DFT results

formula	case	method	length of its Si-Si bond to the surface (before the kick) [Å]	mean Si-Cl bond length within the group (before the kick) [Å]	net Bader charge on the group before the kick [e]
H-passivated Si(111) (initially one H per top-layer Si) with HCl added at a coverage of 5.2 nm⁻²	recoil ejection of SiCl3 from the surface, whole SiCl3 group kicked along the outward surface normal, 1 Si–Si bond to the surface, group's Si atom 1.72 Å below the topmost atom, 1.15 nm² cell, 0 K	r²SCAN	2.33	2.04	-0.38